Simulation summary

Crystal  System  Theory  Remark  Result
otherwise H-covered Ge(110)  reaction Cl* + H* → HCl(g) (recombinative desorption) at two bonded surface atoms (Ge-Cl and Sn-H), 1.36 nm² cell  HSE06-D3(BJ)//r2SCAN+rVV10 with a ωB97M-V cluster correction  not checked against measurements  energy of reaction to the separated products 1.81 eV; energy of reaction to the adsorbed products (desorption not included) 1.50 eV; desorption energy of the gaseous product 0.30 eV
the gas-phase dissociation In(OEt) → In + OEt  -  PBE0-D3(BJ)//ωB97X-D3(BJ)  not checked against measurements; a structure keeps a stray imaginary mode  dissociation energy at 0 K 3.21 eV
low-cristobalite SiO2(101) (single-silanol coverage: 4.9 nm⁻²)  band of the antisymmetric C-H stretch of CH3 bonded to N (the 2nd highest in wavenumber of 3 such; 4 modes per cell) at the reacting site after the step O-H* + Hf(NEtMe)4 → O-Hf(NEtMe)3* + HNEtMe, 1.6 nm² cell  r2SCAN+rVV10  such values missed their lab check in r2SCAN+rVV10; the product may have lower forms  harmonic vibrational frequency (intensity-weighted average) 3035 1/cm; anharmonic wavenumber estimated from a Morse potential 2902 1/cm; ω_harm (D in place of H) 2246 1/cm
V_Si near the interface of Si0.5Ge0.5 grown pseudomorphically on Si(001)  3.5 Å into the Si0.5Ge0.5 from interface 1, at a site bonded to 2 Ge + 2 Si  HISS  one site in one model; the same calculation in HSE06 missed its lab check  U_eff (q = -1) 0.28 eV